Simulation summary

Ag9Zn2 (C2/m) by MACE-MPA-0 (machine-learned potential) -> formation enthalpy -0.02 eV per atom
RbLiCoSe$_{2}$ (I$\bar{4}$m2, tetragonal) by SevenNet-0 (machine-learned potential) (remark: not the ground state) -> formation enthalpy -0.74 eV per atom
SrScFe$_{4}$Ge$_{4}$ (C2/m, monoclinic) by DFT-PBEsol -> formation enthalpy -0.35 eV per atom
Sc$_{2}$Rh$_{4}$Au$_{2}$B (I4/mmm, tetragonal) by DFT-PBEsol -> formation enthalpy -0.73 eV per atom
AgAuGa$_{2}$Se$_{4}$ (I$\bar{4}$, tetragonal) by DFT-r2SCAN -> formation enthalpy -0.46 eV per atom
IrPbTe$_{4}$ (P2/m, monoclinic) by DFT-r2SCAN (remark: doubtful: it includes the strain energy of another functional's geometry) -> formation enthalpy -0.21 eV per atom
Zr8Ru3Pd (P4/mmm) by DFT-r2SCAN -> formation enthalpy -0.46 eV per atom
Pb$_{3}$Cl$_{2}$Br$_{4}$ (P$\bar{3}$m1, trigonal) by r²SCAN+rVV10 -> formation enthalpy -1.28 eV per atom
SnTiSe$_{3}$Te (Cm, monoclinic) by r²SCAN+rVV10 -> formation enthalpy -0.73 eV per atom
H$_{4}$GeNI$_{3}$ (R3, rhombohedral) by DFT (LDA) (remark: doubtful: it relaxed to a cell whose proportions differ from the given one's by over 8%) -> formation enthalpy -0.67 eV per atom
ZrTi$_{2}$C (Cmmm, orthorhombic) by RPA@r²SCAN -> formation enthalpy -0.45 eV per atom
Sn$_{5}$Te$_{7}$ (P$\bar{3}$m1, trigonal) by DFT-r2SCAN (remark: doubtful: it includes the strain energy of another functional's geometry) -> formation enthalpy -0.23 eV per atom
Ba$_{2}$HfOS$_{3}$ (Immm, orthorhombic) by SevenNet-0 (machine-learned potential) -> formation enthalpy -2.32 eV per atom
BaPtAl$_{2}$ (Cmcm, orthorhombic) by PET-OMat-S (machine-learned potential) -> formation enthalpy -0.76 eV per atom
LuInCl$_{6}$ (C2/c, monoclinic) by rev-vdW-DF2 -> formation enthalpy -1.82 eV per atom
MgLaNi$_{2}$Sb$_{2}$ (P$\bar{3}$m1, trigonal) by DFT-PBEsol -> formation enthalpy -0.66 eV per atom
Cr$_{3}$W$_{2}$ (C2/m, monoclinic) by PET-OMat-S (machine-learned potential) -> formation enthalpy 0.09 eV per atom
AgAuCdSiS$_{4}$ (I$\bar{4}$, tetragonal) by GAM -> formation enthalpy -0.33 eV per atom
Co2PtNi4 (Imm2) by DFT-HSE06 (remark: doubtful: it includes the strain energy of another functional's geometry) -> formation enthalpy -0.15 eV per atom
ZrAu$_{2}$Al (Fm$\bar{3}$m, cubic) by DFT-PBEsol -> formation enthalpy -0.60 eV per atom
V$_{5}$NiGe$_{4}$ (Pm, monoclinic) by DFT-r2SCAN (remark: doubtful: it includes the strain energy of another functional's geometry) -> formation enthalpy -0.13 eV per atom
LaLuAl$_{2}$O$_{6}$ (P4/mmm, tetragonal) by DFT-r2SCAN -> formation enthalpy -3.57 eV per atom
MgY2Zn2Cd2 (P-1), P-1 order with 43% unlike pairs by DFT-r2SCAN -> formation enthalpy -0.32 eV per atom
Na$_{2}$MnSnTe$_{4}$ (P$\bar{4}$, tetragonal) by DFT-r2SCAN (remark: doubtful: it relaxed to a cell whose proportions differ from the given one's by over 8%) -> formation enthalpy -0.67 eV per atom
Co7Al2 (P-3m1), spins ferromagnetic by DFT-PBEsol -> formation enthalpy -0.17 eV per atom
Pb3CdS2Se2 (R3m) by DFT (LDA) (remark: doubtful: it includes the strain energy of another functional's geometry) -> formation enthalpy -0.53 eV per atom
CdCu$_{3}$O$_{4}$ (R$\bar{3}$m, rhombohedral) by RPA@r²SCAN -> formation enthalpy -0.67 eV per atom
TaTiCo$_{6}$ (I4mm, tetragonal) by GAM (remark: doubtful) -> formation enthalpy -0.03 eV per atom
Sr$_{3}$NiO$_{4}$ (Pm$\bar{3}$m, cubic) by DFT-r2SCAN (remark: not the ground state) -> formation enthalpy -2.26 eV per atom
Ba$_{2}$Lu$_{2}$Se$_{5}$ (Ima2, orthorhombic) by DFT-PBEsol -> formation enthalpy -1.85 eV per atom
Y3Te2S2 (C2/m) by DFT-r2SCAN -> formation enthalpy -2.01 eV per atom
Cd$_{3}$Zn$_{5}$Te$_{8}$ (R3m, rhombohedral) by DFT-PBEsol -> formation enthalpy -0.37 eV per atom